First-principles data

HSE06 on r2SCAN geometries predicts that V-doped SiGe (F-43m, 6.25% of Ge sites substituted, 1.5×10²¹ cm⁻³) (periodically doped ordered alloy, neutral impurities, r2SCAN cell parameters from before doping, excluding SOC) (remark: not checked against measurements; its carriers are neither clearly free nor bound; the valence band edge is ill-defined) has a calculated centroid of the majority-spin V d-derived in-gap level, measured from the valence band maximum of 1.08 eV, a calculated E_min(V d, majority spin, gap) − E_VBM of 1.08 eV, a calculated top of the majority-spin V d impurity band in the band gap, measured from the valence band maximum of 1.08 eV, a fractional occupation of the majority-spin V d level within the gap of 0.0 % and a share on V of the majority-spin V d level in the gap of 44 %.
rev-vdW-DF2 gives the reaction W(CH3)6(g) + 3 HCHO(g) → W(s) + 3 CO(g) + 6 CH4(g) (remark: this method missed its lab check, putting depositions too far uphill) an electronic reaction energy ΔE_r of -5.99 eV, a Gibbs free energy of reaction at 200 °C and 1 bar partial pressure of each gas of -9.14 eV, a Gibbs free energy of reaction at 300 °C and 1 bar partial pressure of each gas of -9.77 eV and a Gibbs free energy of reaction at 400 °C and 1 bar partial pressure of each gas of -10.38 eV.
r2SCAN+rVV10 gives the etch step (*O)SiF3 + ClF3(g) → *OClF2 + SiF4(g) (ClF3 breaking the last Si-O back bond; once the site has reacted with 1 HF) on hydroxylated α-quartz SiO₂(0001) (9.7 geminal silanols/nm²) (1.44 nm² slab model) (remark: not checked against measurements; a better way to the gas may need less) a desorption energy of the gas-phase product of 0.39 eV.
PBEsol predicts that a random distribution of Sn on the Al sublattice of cubic Al in #225 (5.8 for every 100 atomic sites of the perfect crystal) has a typical Sn–Sn nearest-neighbor distance of 3.66 Å, a typical interatomic distance from tin to the closest aluminum atom of 2.89 Å and a typical Al–Al nearest-neighbor distance of 2.80 Å.